{"formula": "a-In-Ga-O (cation ratio In:Ga = 1:5)", "case": "O atom (of a hydroxyl; neighbours Ga at 1.87 Å (which has 5 O), In at 2.19 Å (6 O); H at 1.040 Å; 1.04 Å from the defect) at interstitial H (charge +1; as a hydroxyl; nearest metals Ga at 2.3 Å, Ga at 2.5 Å, In at 2.5 Å, Ga at 2.6 Å and Ga at 3.0 Å)", "xc": "LAK with a full core hole on r2SCAN geometries", "remark": "such values missed their lab check; a learned potential made the glass", "shift in the O K-edge absorption threshold with respect to the same atom without the defect [eV]": 0.61, "defect-induced shift of the same atom's O K-edge absorption centroid [eV]": 1.18}
{"formula": "amorphous InGaZnO_x (In/Ga/Zn molar ratio 1/1/2)", "case": "O atom (of a hydroxyl; neighbours Ga at 1.90 Å (which has 4 O), Zn at 2.07 Å (5 O); H at 0.978 Å; 0.98 Å from the defect) at interstitial H (charge +1; as a hydroxyl; nearest metals Ga at 2.4 Å, Zn at 2.6 Å, Zn at 2.8 Å, Ga at 2.8 Å and In at 3.0 Å)", "xc": "r2SCAN with half a core hole", "remark": "such values missed their lab check; a learned potential made the glass", "shift in the O K-edge absorption threshold with respect to the same atom without the defect [eV]": 2.36, "defect-induced shift of the same atom's O K-edge absorption centroid [eV]": 1.26}